Simulation summary

Crystal & Space group & System & Method & Largest spin moment on one atom [μB] \\
\hline
Mn$_{2}$SrBaO$_{5}$ & Pmc2$_{1}$ & ferromagnetic & revPBE & 3.514 \\